First-principles data

r2SCAN meta-GGA gives a bismuth substitutional adjacent to a nitrogen substitutional in diamond-cubic Ge (lowest-energy structure taken separately for each charge) a lowest principal value of the force dipole tensor at defect charge q = 0 (positive when it dilates the crystal) of -9.0 eV, a median of the three elastic dipole tensor eigenvalues for the defect with charge 0 (positive when the crystal tends to expand) of -9.0 eV and a largest principal value of the elastic dipole tensor in charge state 0 (positive for lattice expansion) of 8.7 eV.

r2SCAN+rVV10 gives a rearranged configuration of clean monoclinic ZrO₂(001) after HCl adsorption at 8.4 molecules/nm² (1.07 nm² surface cell) (remark: a rebuilt layer, which a real surface needn't reach; from a provisional projection) a bond-averaged H-O ICOHP for added H atoms with O coordination number 1 of -9.10 eV and a mean BO(H–O) by ICOBI, added H bonded to 1 O of 0.73.

r2SCAN+rVV10//rev-vdW-DF2 gives Ru(MeCp)2 adsorbed on Ru(0001) precovered with 1.3 (MeCp) per nm² (surface cell area 1.59 nm²) (remark: the same calculation in rev-vdW-DF2 missed its lab check on clean surfaces) an E_ads (negative if bound) of -1.30 eV and a change in E_ads with respect to the pristine surface (positive = less strongly bound) of 0.34 eV.

DD-r2SCAN gives an yttrium substitutional in cubic diamond (C) (spin state with total moment 1 μB for defect charge +2 and 0 μB for defect charge +1) (remark: may be a broken-symmetry spin state; the spin is unsure) a ΔQ (+2/+1) of 2.43 amu^½ Å and a largest atomic displacement between the +2 and +1 charge states of 0.23 Å.

HSE06 on r2SCAN geometries gives interstitial Al at the C core of the 90° Shockley partial in SiC [F-43m] (Burgers vector 1/6⟨112⟩, line along ⟨110⟩, glide plane (111), core structure: glide set, with the double-period reconstruction, one defect per 12.3 Å of line) (remark: not checked against measurements) a lowest-formation-energy charge state in the dislocation core, EF at midgap of 1 e, a stable q (bulk site, EF − EV = Eg/2) of 3 e, a charge transition level ε(+3/+1) at the dislocation core, relative to the bulk VBM of 0.75 eV and a charge transition level ε(+1/-1) at the dislocation core, relative to the bulk VBM of 2.06 eV.

r2SCAN meta-GGA predicts that one Rh interstitial in phosphorus-doped silica glass with one P per eight Si (total cell charge 0, mean over cells of the lowest-energy site) (remark: the glass is a bond-switching model) has a Bader charge on the Rh atom of 0.25 e and a total magnetization of 1 μB.

r2SCAN+rVV10//rev-vdW-DF2 predicts that the reaction Ir(cod)(Cp)* → Ir(cyclo[CCH2CH2CHCHCH2CH2CH])(Cp)* + H* on Ir(211) precovered with 5.5 H per nm² (1.82 nm² cell, cod: 1,5-cyclooctadiene) (remark: the same calculation in rev-vdW-DF2 missed its lab check on clean surfaces' barriers; an adsorbate's ring lies on the surface, and has nearly left its metal; the barrier may be far too high, as the path may not begin at the reactant's lowest pose) has an activation energy from the adsorbed reactant of 0.59 eV.

HSE06 hybrid DFT predicts that near-interfacial O_i defect in an a-HfO₂/a-In₃GaZn₂O₈ stack (at a depth of 4.3 Å in amorphous In₃GaZn₂O₈ from interface 2, first shell of 2 In + 2 Zn for defect charge +2 and 3 In + 1 Zn for -2) (remark: one site in one model) has a net spin magnetic moment in charge state 0 of 0.00 μB, a minimum bond length at the O atom (O–O bond), charge state 0 of 1.488 Å and an IAO charge of the O atom, charge state 0 of -0.49 e.

r2SCAN meta-GGA predicts that a Ga atom (bonded to 4 O; 2.84 Å from the defect) at interstitial H (charge +1; as a hydroxyl; nearest metals In at 2.5 Å, Zn at 2.5 Å, Zn at 2.5 Å, Ga at 2.8 Å and Zn at 3.1 Å) in InGaZnO₄ with an amorphous structure (remark: such values missed their lab check; a learned potential made the glass) has a ⁷¹Ga NMR quadrupolar coupling parameter C_Q of 15.0 MHz and an electric field gradient asymmetry parameter of 0.53.

DFT (PBEsol) gives the band of the scissor of CH2 bonded to C and Si (one mode per cell) at the reacting site before the step O-H* + O-Si(nPr)Cl2* → (O)2Si(nPr)Cl* + HCl (earlier: Si(nPr)Cl3 binds at O-H and loses Cl as HCl) on OH-terminated amorphous SiO₂ (4.1 OH nm⁻²) (cell area 1.5 nm²) (remark: not checked against measurements; one small patch, and a learned potential made the glass; rough, from few k-points) an in-plane IR intensity per cell (x + y) of 8.2 km/mol.

HSE06 ΔSCF on r2SCAN geometries gives Sc on Ga's site next to interstitial Be in wurtzite GaN [P63mc] (charge +2, atom: Be with 3 N at 1.63 to 1.68 Å and 5 Ga at 2.24 to 2.57 Å, part of the defect) (remark: such values missed their lab check, which had only other elements) a Be 1s core-level binding energy shift relative to substitutional Be on the Ga site in charge state -1 of 2.60 eV.

RPBE//r2SCAN+rVV10 predicts that the reaction Bi(CH3)3(g) → Bi(CH3)2* + CH3* (dissociative adsorption) at the two atoms of one dimer (bare As and bare As) on c(4×4)β reconstruction of clean GaAs(001) (middle dimer in its block, cell area 1.28 nm²) (remark: not checked against measurements) has an energy of adsorption before reaction, with negative values for bound states of 0.17 eV and an energy of reaction, from isolated reactants to product of 0.19 eV.

HSE06 hybrid DFT gives an indium-on-hafnium substitution adjacent to a tantalum-on-hafnium substitution in monoclinic HfO₂ (charge state +1, total spin 1/2, approximate point group C1) a combined contribution of all hafnium atoms to the net spin magnetisation of -0.03 electrons, a combined contribution of all indium atoms to the net spin magnetisation of 0.00 electrons, a combined contribution of all oxygen atoms to the net spin magnetisation of 1.03 electrons and a combined contribution of all tantalum atoms to the net spin magnetisation of 0.00 electrons.

RPBE//rev-vdW-DF2 predicts that SiH3CH3 adsorbed on Ru/Si-terminated CsCl-type RuSi(110) precovered with 3.1 PF3 per nm² (0.97 nm² cell) (remark: the same calculation in rev-vdW-DF2 missed its lab check on clean surfaces; it may split as it lands) has an E_ads (negative if bound) of -0.30 eV and a change in E_ads with respect to the pristine surface (positive = less strongly bound) of 0.59 eV.

LC-ωPBE-D3(BJ)/SMD//B3LYP-D4 with no outer waters gives the aqueous conversion of [Ti(C4H4O6)(H2O)4]⁺ (octahedral, doublet, ligand bound by 1 alcohol O and 1 carboxyl O, protonated at alcohol O and carboxyl O) to [Ti(C4H5O6)(OH)(H2O)4]⁺ (octahedral, doublet, ligand bound by 1 carboxyl O, protonated at alcohol O ×2 and carboxyl O) (balanced by liquid water; ligand, in any protonation state: L-tartrate) (remark: not checked against measurements) a ΔG° at 25 °C of 27.7 kJ mol⁻¹.

r2SCAN meta-GGA gives an Co atom inserted into amorphous GeS₂ (total cell charge -1, mean over cells of the lowest-energy site) (remark: a learned potential made the glass; the guest binds to a flaw of the glass in some cells) a Bader charge on the Co atom of 0.71 e and a total magnetization of 2 μB.